Simulation summary

GeHfN8Si4 in No. 6; revPBE; mean electron effective mass: 0.58 m_e
SeTe2Zn3 in No. 156; PBEsol; mean electron effective mass: 0.09 m_e
Nb2O8Sr3 in No. 166; PBE; mean electron effective mass: 0.44 m_e
Fe2HfO6Sr in No. 146, +3% equibiaxial strain in (0001); optB88-vdW (remark: doubtful); mean electron effective mass: 4.52 m_e